Simulation summary

DFT (PBE) run on monoclinic ordered Ba0.5Sr0.5Hf0.5Zr0.5O3 [C2/c] finished: energy of mixing from BaSrHf2O6 and BaSrZr2O6 in the Cmcm structure = 0.170 meV/atom